r2SCAN gives a Ga atom (neighbours O at 1.83, 1.87 and 1.95 Å; H at 1.53 Å; nearest metal Zn at 2.78 Å; 1.53 Å from the defect) at an O vacancy holding one H (charge -1; as H on metal; the missing O was bonded to 1 Ga and 2 Zn; nearest metals Zn at 1.6 Å, Ga at 1.6 Å, Zn at 2.2 Å, Zn at 2.6 Å and In at 3.3 Å) in amorphous oxide with a metal composition of In:Ga:Zn = 2:1:1 (remark: not checked against measurements; a learned potential made the glass; the structure isn't a minimum in HSE06; it may ionize in a larger cell; metals trap two of the electrons, and in HSE06 such forms are almost never as stable as charge +1; without the cell's charged background, about 0.2 eV higher per unit of positive charge; with the core hole its sign may differ) an initial-state Ga 1s core-level shift (CLS) from the mean Ga binding energy in the defect-free film of 0.33 eV and a Ga 1s binding energy shift without final-state effects, relative to the same atom in the absence of the defect of 0.11 eV. harmonic transition-state theory on rev-vdW-DF2 gives CH3C(C)CH2* dissociation to CH2C(C)CH2* and H* on the Mo/N termination of β-Mo2N(001) (remark: this method missed its lab check on barriers) a log10 k_fwd (s⁻¹) at 200 °C of 9.9, a log10 k_fwd (s⁻¹) at 300 °C of 10.4, a log10 k_fwd (s⁻¹) at 400 °C of 10.7 and a log10 of the reverse rate constant in s⁻¹ at 300 °C, per site at unit coverages of 4.9.